Computed values

| Compound | Symmetry | Case | Theory | Lowest zone-centre optic mode frequency (negative when imaginary) [cm-1] | λ | Electron mean free path at 300 K [nm] | experimental value |
|---|---|---|---|---|---|---|---|
| hcp magnesium | P63/mmc, #194 | +4.5% biaxial strain in (10-10), no Poisson relaxation | DFT-PBEsol | 105.8 | 0.312 | 21.19 | unstrained Mg (P63/mmc): electron–phonon coupling constant = 0.35 (recommended thermodynamic lambda) |